DFT results

1. Zr0.52Si0.33La0.15Ox glass: r²SCAN+rVV10 (remark: a learned potential made the glass) density 4.720 g/cm³, Young's modulus 107 GPa, mean coordination of the cations 5.81, mean bond length 2.101 Å, formation energy -3.46 eV/atom
2. Zr0.68Ti0.13Al0.12Hf0.07Ox glass: r²SCAN with HSE06's shift (remark: a learned potential made the glass) calculated Tauc gap 4.43 eV, refractive index at 633 nm 2.181
3. germanium-silicon-selenium glass (20 at.% Ge, 50 at.% Si and 30 at.% Se): DFT (r2SCAN) (remark: a learned potential made the glass) static dielectric constant 13.1
4. aluminum lanthanum hafnium oxynitride glass (Al0.52La0.28Hf0.2O0.885N0.477): r²SCAN+rVV10 (remark: a learned potential made the glass) density 5.754 g/cm³, Young's modulus 135 GPa, mean coordination of the cations 5.22, mean bond length 2.156 Å, formation energy -2.76 eV/atom
5. In0.73Si0.12Ge0.1Hf0.05Ox glass: DFT (r2SCAN) (remark: a learned potential made the glass) static dielectric constant 14.0
6. Al0.42Zr0.37Hf0.21Ox glass: r²SCAN+rVV10 (remark: a learned potential made the glass) density 5.683 g/cm³, Young's modulus 153 GPa, mean coordination of the cations 5.77, mean bond length 2.019 Å, formation energy -3.51 eV/atom
7. indium zinc tin oxide glass (Zn/(In+Zn+Sn) = 0.2, Sn/(In+Zn+Sn) = 0.1): r²SCAN with HSE06's shift (remark: a learned potential made the glass) refractive index at 633 nm 2.149
8. amorphous Al65La25Sr10 oxide: DFT (r2SCAN) (remark: a learned potential made the glass) static dielectric constant 13.1
9. Si0.78B0.22Ox glass: r²SCAN+rVV10 (remark: a learned potential made the glass) density 2.144 g/cm³, Young's modulus 54.5 GPa, mean coordination of the cations 3.77, mean bond length 1.575 Å, formation energy -2.88 eV/atom
10. Te0.54Se0.23In0.18Ge0.05 glass: r²SCAN with HSE06's shift (remark: a learned potential made the glass) refractive index at 1550 nm 4.011
11. amorphous Ge19Se81: r²SCAN+D3 (remark: a learned potential made the glass) formation energy -0.0813 eV/atom
12. glassy Zr0.54Ni0.25Ti0.21: DFT (r2SCAN) (remark: a learned potential made the glass) density 6.594 g/cm³, mean coordination 12.3, mean bond length 2.980 Å, formation energy -0.103 eV/atom
13. Zr0.41Hf0.32La0.27Ox glass: r²SCAN+rVV10 (remark: a learned potential made the glass) density 6.921 g/cm³, Young's modulus 117 GPa, mean coordination of the cations 6.59, mean bond length 2.235 Å, formation energy -3.72 eV/atom
14. Al0.9Mg0.1Ox glass: r²SCAN with HSE06's shift (remark: a learned potential made the glass) calculated Tauc gap 5.30 eV, refractive index at 633 nm 1.676
15. amorphous Ge33Te35Se32: r²SCAN with HSE06's shift (remark: a learned potential made the glass) refractive index at 1550 nm 3.550
16. Zr0.52Mg0.48Ox glass: DFT (r2SCAN) (remark: a learned potential made the glass) static dielectric constant 19.9
17. amorphous In73Si12Sn10Hf5 oxide: r²SCAN with HSE06's shift (remark: a learned potential made the glass) refractive index at 633 nm 2.027
18. Hf0.69Ta0.31Ox glass: r²SCAN+rVV10 (remark: a learned potential made the glass) density 9.126 g/cm³, Young's modulus 140 GPa, mean coordination of the cations 6.39, mean bond length 2.073 Å, formation energy -3.50 eV/atom
19. glassy Co0.56Y0.24B0.2: DFT (r2SCAN) (remark: a learned potential made the glass) density 6.616 g/cm³, mean coordination 11.2, mean bond length 2.648 Å, formation energy -0.0869 eV/atom
20. amorphous Si51B40Al9 oxide: r²SCAN+rVV10 (remark: a learned potential made the glass) density 2.112 g/cm³, Young's modulus 48.4 GPa, mean coordination of the cations 3.60, mean bond length 1.546 Å, formation energy -2.81 eV/atom
21. amorphous Ti87Ta13 oxide: r²SCAN+rVV10 (remark: a learned potential made the glass) density 4.601 g/cm³, Young's modulus 120 GPa, mean coordination of the cations 5.68, mean bond length 1.944 Å, formation energy -3.25 eV/atom
22. W0.16Nb0.12Te0.72Ox glass: r²SCAN with HSE06's shift (remark: a learned potential made the glass) calculated Tauc gap 3.53 eV, refractive index at 633 nm 2.197
23. amorphous Si20Se80: r²SCAN+D3 (remark: a learned potential made the glass) formation energy -0.210 eV/atom
24. amorphous Si91Ti9 oxide: DFT (r2SCAN) (remark: a learned potential made the glass) static dielectric constant 4.31